With r²SCAN, we obtain for the (111) facet of SrAg₃Sb₂ (space group No. 12) a work function of 4.3 eV. With r²SCAN, we obtain for the (110) facet of FeAl₆ (space group No. 63) (no spin) a work function of 4.5 eV. With r²SCAN, we obtain for the (221) facet of L12 ZrIr₃ (space group No. 221) a work function of 4.5 eV. Calculations on the (102) facet of MnSn (space group No. 129) with r²SCAN yield a work function of 4.6 eV. With r²SCAN, we obtain for the (010) facet of Sc₂Ti₃Si₄ (space group No. 62) a work function of 4.9 eV. With r²SCAN, we obtain for the (112̄0) facet of Lu₂FeAl₃ (space group No. 166) a work function of 4.0 eV. With r²SCAN, we obtain for the (112̄0) facet of NdCoZn₄ (space group No. 187) a work function of 3.8 eV. Calculations on the (011) facet of Hf₃MnN (space group No. 63) with r²SCAN yield a work function of 3.8 eV. Calculations on the (111) facet of beta′-AuZn with r²SCAN yield a work function of 4.6 eV. With GGA-PBEsol, we obtain for the (111) facet of A15 Cr₃Si (no spin) a work function of 4.4 eV. Measurements on Cr3Si (phase not stated) find a work function of 3.23 eV (1400 K, thermionic emission). Calculations on the (401̄) facet of LaTi₂Pd₂ (space group No. 12) with r²SCAN yield a work function of 3.4 eV. With r²SCAN, we obtain for the (101̄2) facet of C14 ZrFe₂ a work function of 3.5 eV. Calculations on the (10-12) surface of Ti2GeN (space group P63/mmc) with r²SCAN yield a work function of 3.6 eV. Calculations on the (001) surface of Ir4CuGa3 (space group I4/mmm) with r²SCAN yield a work function of 4.6 eV. With r²SCAN, we obtain for the (021) facet of Ti₂NbSi (space group No. 63) a work function of 4.0 eV. With r²SCAN, we obtain for the (401) surface of Fe2Co5 (space group C2/m) a work function of 4.8 eV. With r²SCAN+rVV10, we obtain for the (100) facet of NdPtAl₃ (space group No. 107) a work function of 4.2 eV. With r²SCAN, we obtain for the (101̄1) facet of NdCo₁₂B₆ (space group No. 166) a work function of 3.8 eV. With r²SCAN, we obtain for the (231) surface of Zr4Ir (space group I4/m) a work function of 3.6 eV. With r²SCAN, we obtain for the (011̄1) facet of Fe₇Co₂ (space group No. 164) a work function of 3.9 eV. Calculations on the (111) facet of inverse perovskite Ti₃InC with r²SCAN yield a work function of 4.7 eV. With r²SCAN, we obtain for the (101̄4) facet of Dy₃Ir₇B₂ (space group No. 166) a work function of 3.7 eV. With r²SCAN, we obtain for the (110) surface of Mn4Al11 (space group P-1) a work function of 4.0 eV. Calculations on the (12̄2) facet of MnFe₄Ga (space group No. 2) with r²SCAN yield a work function of 4.6 eV.